Computed values

- Os2Si3 (space group Pbcn): MPB, on r2SCAN with the gap of HSE06 (remark: the shortest wavelength that was tried) short-wavelength limit of anomalous group-velocity dispersion in a waveguide 967 nm
- AgZn3GaS5 (space group C2221): MPB, on r2SCAN with the gap of HSE06 short-wavelength limit of anomalous group-velocity dispersion in a waveguide 731 nm
- AgMg2AlTe4 (space group I-42m): MPB, on r2SCAN with the gap of HSE06 short-wavelength limit of anomalous group-velocity dispersion in a waveguide 810 nm
- Ba3CaTiWO9 (space group P63mc): MPB, on r2SCAN with the gap of HSE06 short-wavelength limit of anomalous group-velocity dispersion in a waveguide 634 nm
- ordered Sn0.5Ge0.5O2 (space group P3121): MPB, on r2SCAN with the gap of HSE06 short-wavelength limit of anomalous group-velocity dispersion in a waveguide 752 nm
- LaSiTe3 (space group P21/c): MPB, on r2SCAN with the gap of HSE06 short-wavelength limit of anomalous group-velocity dispersion in a waveguide 777 nm
- Ca2HfO4 (space group Pbam): MPB, on r2SCAN with the gap of HSE06 short-wavelength limit of anomalous group-velocity dispersion in a waveguide 576 nm
- NaAlTi3O8 (space group Cm): MPB, on r2SCAN with the gap of HSE06 short-wavelength limit of anomalous group-velocity dispersion in a waveguide 666 nm
- YSc3O6 (space group Ia-3): MPB, on r2SCAN with the gap of HSE06 short-wavelength limit of anomalous group-velocity dispersion in a waveguide 583 nm
- Ruddlesden–Popper Ba3Sn2O7: MPB, on r2SCAN with the gap of HSE06 short-wavelength limit of anomalous group-velocity dispersion in a waveguide 655 nm
- niningerite (magnesium sulphide): MPB, on r2SCAN with the gap of HSE06 short-wavelength limit of anomalous group-velocity dispersion in a waveguide 614 nm
- chalcostibite-type copper antimony diselenide: MPB, on r2SCAN with the gap of HSE06 (remark: the shortest wavelength that was tried) short-wavelength limit of anomalous group-velocity dispersion in a waveguide 1105 nm
- orthorhombic Sr2Si (space group Pnma), gap: G0W0: MPB, on r2SCAN with the gap of G₀W₀@r2SCAN (remark: the shortest wavelength that was tried) short-wavelength limit of anomalous group-velocity dispersion in a waveguide 1474 nm
- Cu6TaNbTe8 (space group P-4m2): MPB, on r2SCAN with the gap of HSE06 short-wavelength limit of anomalous group-velocity dispersion in a waveguide 858 nm
- Cu2MgSiTe4 (space group I-42m), gap: HSE06: MPB, on r2SCAN with the gap of HSE06 short-wavelength limit of anomalous group-velocity dispersion in a waveguide 972 nm
- orthorhombic scandium tungstate: MPB, on r2SCAN with the gap of HSE06 short-wavelength limit of anomalous group-velocity dispersion in a waveguide 730 nm
- AgHg2GaS4 (space group I-42m): MPB, on r2SCAN with the gap of HSE06 short-wavelength limit of anomalous group-velocity dispersion in a waveguide 1293 nm
- Ca3Ti2O7 (space group Cmc21): MPB, on r2SCAN with the gap of HSE06 short-wavelength limit of anomalous group-velocity dispersion in a waveguide 672 nm
- Sc2Ti2O7 (space group C2/m): MPB, on r2SCAN with the gap of HSE06 short-wavelength limit of anomalous group-velocity dispersion in a waveguide 652 nm
- tribarium silicate (Ba3SiO5) (space group I4/mcm), gap: G0W0: MPB, on r2SCAN with the gap of G₀W₀@r2SCAN short-wavelength limit of anomalous group-velocity dispersion in a waveguide 569 nm
- Na3LaO3 (space group P-31m): MPB, on r2SCAN with the gap of HSE06 short-wavelength limit of anomalous group-velocity dispersion in a waveguide 811 nm
- GaAsSe3 (space group Cmc21): MPB, on r2SCAN with the gap of HSE06 (remark: the shortest wavelength that was tried) short-wavelength limit of anomalous group-velocity dispersion in a waveguide 1667 nm
- ordered CdTe0.75Se0.25 (space group P-43m): MPB, on r2SCAN+rVV10 with the gap of HSE06 short-wavelength limit of anomalous group-velocity dispersion in a waveguide 1148 nm
- ScInTe3 (space group R3m), gap: own: MPB, on r2SCAN with the gap of HSE06 (remark: the shortest wavelength that was tried) short-wavelength limit of anomalous group-velocity dispersion in a waveguide 1098 nm
- BaLaGa3O7 (space group Cmm2), gap: own: MPB, on r2SCAN short-wavelength limit of anomalous group-velocity dispersion in a waveguide 691 nm
- Zr3GeO8 (space group I-42m): MPB, on r2SCAN with the gap of HSE06 short-wavelength limit of anomalous group-velocity dispersion in a waveguide 523 nm
- CdInAsS (space group R3m): MPB, on r2SCAN with the gap of HSE06 short-wavelength limit of anomalous group-velocity dispersion in a waveguide 1795 nm
- defect chalcopyrite ZnGa2Te4 (space group I-4): MPB, on r2SCAN+rVV10 with the gap of HSE06 short-wavelength limit of anomalous group-velocity dispersion in a waveguide 820 nm
- CaB2C6 (space group Fmm2): MPB, on r2SCAN with the gap of HSE06 short-wavelength limit of anomalous group-velocity dispersion in a waveguide 1527 nm
- In2SiS3 (space group P-1): MPB, on r2SCAN+rVV10 with the gap of HSE06 short-wavelength limit of anomalous group-velocity dispersion in a waveguide 892 nm
- SrLaMgTaO6 (space group P21): MPB, on r2SCAN with the gap of HSE06 short-wavelength limit of anomalous group-velocity dispersion in a waveguide 567 nm
- Bi2O3 (space group P-421c): MPB, on r2SCAN with the gap of HSE06 short-wavelength limit of anomalous group-velocity dispersion in a waveguide 727 nm